Simulation summary

When trigonal ordered InSe0.25S0.75 [No. 164] (+1% isotropic strain within the (0001) plane) is calculated with r²SCAN+D3(BJ), the strain perpendicular to the (0001) plane is -0.761 %.
When a sheet of PtSe2 is calculated with DFT-PBE, the CBM depth below vacuum is 4.4 eV.
We ran PET-OMat-S+D3(BJ) (machine-learned potential) on hexagonal ordered InSe0.5S0.5 [No. 186] (1 GPa) and found that its mean atomic volume is 27 Å^3/atom.
When Cs3TaO8 [I-42m] is calculated with SevenNet-l3i5+D3(BJ) (machine-learned potential), the enthalpy of formation is -1.5 eV per atom.
We ran DFT-r2SCAN on α-Ge3N4 (-1% isotropic strain within the (0001) plane) and found that its strain energy is 3.260 meV/atom and its average in-plane stress (σ_xx + σ_yy)/2 (tensile > 0) is -3.819 GPa.
When trigonal MgCdCo4O6 [No. 156] (biaxially strained by +2.25% in the (0001) plane, cell otherwise fixed) is calculated with DFT-PBE, the magnetization M is 1.0 μ_B/atom.
We ran SevenNet-0 (machine-learned potential) on GaAs (+1% uniaxial deformation along [110]) and found that its lowest zone-center optical phonon frequency (negative if imaginary) is 215.6 cm^-1.
We ran DFT-r2SCAN on CdBe2Ge2 [P4/nmm] and found that its theoretical density is 5.870 g/cm³, its average nearest-neighbor distance is 2.472 Å, its lattice parameter a is 3.909 Å, its c-axis lattice parameter is 10.21 Å and its mean Cd-site bond distance (CN = 16) is 3.103 Å.
When hexagonal TaGe [No. 194] is calculated with DFT-PBE, the compression modulus is 114 GPa.
When rhombohedral Pb3ZnSe4 [No. 166] (6 GPa) is calculated with CHGNet 0.3.0 (machine-learned potential) (remark: doubtful: it relaxed to a cell whose proportions differ from the given one's by over 8%), the mean atomic volume is 24 Å^3/atom.
When orthorhombic SrPbHf2O6 [No. 25] is calculated with MACE-MPA-0 (machine-learned potential), the Hill-averaged shear modulus G_H is 69.60 GPa, the Hill-averaged Young's modulus is 180.6 GPa, the ν_VRH is 0.297, the longitudinal acoustic velocity (polycrystalline average) is 5.297 km/s, the transverse elastic wave velocity in the polycrystal is 2.844 km/s and the Θ_D (elastic) is 388.4 K.
We ran DFT-HSE06 on monoclinic LiSbSe2 [No. 8] (remark: doubtful: the step to a band edge, which was taken from another method's bands, may not hold here) and found that its calculated minimum direct band gap is 0.421 eV.
When a nanosheet of Hf3TiSSe7 (strained +4% along both in-plane axes) is calculated with DFT-PBEsol, the VBM depth below vacuum is 5.8 eV.
When monoclinic HfSiN2O [No. 9] is calculated with HSE06@PBE, the calculated minimum direct band gap is 5.001 eV.
We ran HSE03 on a nanosheet of ordered In0.5Ga0.5Se (uniaxial strain of +0.8% parallel to the shortest primitive vector) (remark: doubtful) and found that its CBM depth below vacuum is 4.2 eV.
We ran DFT-PBEsol on trigonal Zr3Nb3C4 [No. 164] (5 GPa) and found that its mean atomic volume is 14 Å^3/atom.